Calculated properties

C12H10Cl2ZnN2O4 (space group P-1); MS1; calculated band gap: 2.8 eV
Bi1 Ni1 Pd6 (space group P4/mmm), uniaxial strain ∥ [001]: -2%; hybrid DFT (HSE06); net magnetic moment: 0.3 μB/atom
As2 Cu1 U1 (space group P4/nmm); DFT (r2SCAN); density of states within about 0.2 eV of the Fermi level: 0.657 states/eV per atom; spin polarisation near the Fermi level: 79.35 %; largest spin moment on one atom: 2.366 μB
Al1 Cr1 Fe2 (space group F-43m); r2SCAN-L; formation energy: 0.0 eV/atom
Cu2 Ge1 Hg1 Se2 Te2 (space group Amm2); DFT (PBEsol); volume: 25 Å³/atom
Ta4Ni (space group I4/m), on the lattice of Ta4Pd; HISS; density of states within about 0.2 eV of the Fermi level: 0.801 states/eV per atom
Mn1 Zn1 (space group P4/mmm); DFT (PBEsol); density of states within about 0.2 eV of the Fermi level: 0.724 states/eV per atom; mean Fermi velocity: 3.928 10⁵ m/s; spin polarisation near the Fermi level: -41.63 %; shear modulus (Hill average): 62.07 GPa; Young's modulus (Hill average): 158.8 GPa; elastic constant C11: 194.6 GPa
Cl3 Cs2 I3 Ti1 (space group Fmm2); SevenNet-l3i5+D3(BJ) (machine-learned potential); shear modulus (Hill average): 4.60 GPa; Young's modulus (Hill average): 12.23 GPa; Poisson's ratio (Hill average): 0.329; longitudinal speed of sound in a polycrystal: 2.102 km/s; transverse speed of sound in a polycrystal: 1.061 km/s; elastic Debye temperature: 107.1 K
hexagonal diamond Si (space group P63/mmc), shear strain of +1.5% between the [11-20] and [0001] directions; hybrid DFT (HSE06); calculated smallest direct gap: 1.672 eV; hole mass (harmonic mean over directions): 0.259 m_e; energy relative to the unstrained cell: 0.763 meV/atom; shear stress: 0.810 GPa; vs measured: unstrained Si (Fd-3m): smallest direct gap = 3.4 eV (298 K, at Γ); unstrained Si (phase not stated): hole mass = 0.16 m_e (lowest hole mass)
C9 Si2 Sn1 (space group P-4m2); DFT (r2SCAN); calculated band gap: 0.0 eV
ordered Hf0.25Zr0.75O2 (space group I-42m), (100) plane strained biaxially by -0.75%; DFT (PBEsol); median energy of the optical transitions: 8.250 eV; energy relative to the unstrained cell: 1.915 meV/atom; mean in-plane stress, positive in tension: -3.342 GPa
Hf2 Mo1 Se3 Te3 (space group P3m1); SevenNet-l3i5 (machine-learned potential) (remark: doubtful: it includes the strain energy of another functional's geometry); formation energy: -0.9 eV/atom
Ge1 Nb1 Ru1 (space group P-6m2); DFT (PBEsol); formation energy: -0.4 eV/atom
Mg2SO4 (space group P2/c); r2SCAN+D3(BJ); hole mass (harmonic mean over directions): 0.482 m_e
H8NC3Cl (space group P21/c), uniaxial strain ∥ [010]: +2.4%; r2SCAN+D3(BJ)-ATM (remark: without LO-TO splitting); highest zone-center phonon frequency: 3147 cm-1
Al1 Cu1 Mg1 Te3 (space group Cm); N12; calculated smallest direct gap: 1.007 eV
LaAg3O4 (space group Pm-3n); SevenNet-0 (machine-learned potential); volume: 15 Å³/atom
Sc4LiAg3 (space group P4/mmm); DFT (PBEsol); formation energy: -0.2 eV/atom
C10H5ClF2P2OS (space group P-1); rVV10 (remark: doubtful); mean electron effective mass: 4.26 m_e
Al2 Co1 Ir1 (space group P4/mmm), (001) biaxial strain, ε∥ = +3%, ε⊥ = 0; WC; density of states within about 0.2 eV of the Fermi level: 0.299 states/eV per atom; mean Fermi velocity: 4.336 10⁵ m/s; spin polarisation near the Fermi level: 26.81 %; largest spin moment on one atom: 0.386 μB
Hg1 Mn3 Se3 Te1 (space group P3m1), spins antiparallel between neighbouring (11-20) planes; HISS; largest spin moment on one atom: 4.585 μB
Rb2GeClBr5 (space group I4mm), +1.6% biaxial strain in the (001) plane; DFT (PBEsol); volume: 31 Å³/atom
CdGaAsSe (space group R3m); rSCAN; hole mass (harmonic mean over directions): 0.101 m_e
Br5 Ca4 Sb1 (space group C2/m); DFT (PBEsol) (remark: without LO-TO splitting); highest zone-center phonon frequency: 230 cm-1
ordered Na3OCl0.5Br0.5 (space group Cmmm); WC; volume: 19 Å³/atom
Ga5Al3N4As4 (space group R3m); DFT (r2SCAN); lattice constant a: 3.584 Å; lattice constant c: 71.27 Å; density: 4.933 g/cm³; mean distance to the nearest neighbour: 2.114 Å
C15H10O2 (space group P-1), at 2 GPa; evGW0@r2SCAN; calculated band gap: 3.4 eV
ordered Sn0.375Ge0.25Si0.375 (space group P3m1); GFN1-xTB (tight binding); volume: 26 Å³/atom
Pb3 Sn1 Te4 (space group Cmmm); DFT (r2SCAN); shear modulus (Hill average): 27.26 GPa; Young's modulus (Hill average): 67.35 GPa; Poisson's ratio (Hill average): 0.235; longitudinal speed of sound in a polycrystal: 3.225 km/s; transverse speed of sound in a polycrystal: 1.897 km/s
Ni2Ga2Se5 (space group P-3m1); BEEF-vdW; formation energy: -0.4 eV/atom
Al6 Co1 Pt1 Ru4 (space group P4/mmm), (001) biaxial strain, ε∥ = +1%, ε⊥ = 0; AM05; density of states within about 0.4 eV of the Fermi level: 0.636 states/eV per atom
B2 Sc1 (space group C2/m), at the lattice parameters of ScC2; DFT (r2SCAN); calculated band gap: 0.0 eV; vs measured: unstrained B2 Sc1 (phase not stated): band gap = 0 eV (metallic, no gap)